Calculated properties

| compound | case | theory | remark | result |
|---|---|---|---|---|
| Mn solute at the Σ9(221)[1-10] STGB in fcc Rh | one solute atom per 0.87 nm² | r2SCAN | not checked against measurements; the host has moments that may be an artifact | free-surface segregation energy from a substitutional site in bulk Rh (negative if bound) (solute at its most stable site on either fracture surface) -0.44 eV |
| P segregant at the N-terminated Rh(111)/WC-type TaN(0001) coincidence interface | one solute atom per 1.00 nm², matched at 16:13 surface cells, rotated by 13.9°, TaN strained by 1.5% and 1.5% | r2SCAN | not checked against measurements; an idealized interface, with no sites tried inside the TaN; the host has moments that may be an artifact; the fracture surfaces are metastable | free-surface segregation energy from a substitutional site in bulk Rh (negative if bound) (solute on the TaN fracture surface) -0.85 eV |